Computed values

Ti2GaC MAX phase, Sn-for-Ga substitution (Sn_Ga), on 1 of 8 sublattice sites | r2SCAN | density of states within about 0.4 eV of the Fermi energy 0.337 states/eV per atom
Cu8Si (I4/mmm), (100) face, 11.3 Å slab | PBEsol | surface energy σ 1.8 J/m2
LiNbOsSn (F-43m), (110) surface, 8.9 Å film | PBEsol | calculated electronic band gap 0.0 eV
Re2STe3 (P-1) | rVV10 (remark: without LO-TO splitting) | maximum zone-center phonon frequency (no LO-TO splitting) 397 1/cm
Ag4Cu3Al (R3m), (11-20) face, 4.2 Å slab | LDA | density of states within about 0.2 eV of the Fermi energy 0.437 states/eV per atom
MgCd3S2Te2 (Cm) | TM | calculated electronic band gap 1.1 eV
MgSc4PtCu2 (R-3m), (10-10) face, 6.7 Å slab | PBEsol | density of states within about 0.2 eV of the Fermi energy 0.909 states/eV per atom
K2AgAuS2 (C2/m), (010) face, 9.5 Å slab | HSE06 | IP 5.0 eV
Ti2TaNbC4 (P4mm), (110) face, 8.8 Å slab | GAM (remark: doubtful: it includes the strain energy of another functional's geometry) | surface energy σ 1.1 J/m2
MgPbSSe (P2/m) | HISS | calculated width of the largest electronic gap close to E_F 1.425 eV | calculated E_LUMO − E_HOMO 1.425 eV
Sc2S (P6_3mc), neutral Sc monovacancy (V_Sc) (site 2 of 2), in the scandium-rich limit, using a cell of 24 atoms | vdW-DF3-opt1 (remark: doubtful: it includes the strain energy of another functional's geometry) | energy of formation 2.3 eV
CuCdAlS3 (Cm), (010) surface, 7.6 Å film | HISS (remark: doubtful: it includes the strain energy of another functional's geometry) | surface energy σ 0.5 J/m2
ScPtAu (I4mm), neutral Au vacancy, 27-atom cell | LAK | density of states within about 0.4 eV of the Fermi energy 0.440 states/eV per atom
ZrTiS2Se2, two-dimensional crystal | HSE03 | calculated electronic band gap 0.4 eV
SnSi3CGe3 (Amm2) | MS-PBEl | density of states within about 0.4 eV of the Fermi energy 0.247 states/eV per atom
Zn2AlNO2 (Cmc2_1), Ga-for-Zn substitution (Ga_Zn), on 1 of 12 sublattice sites | r²SCAN+D3(BJ)-ATM | ΔE_sub 0.8 eV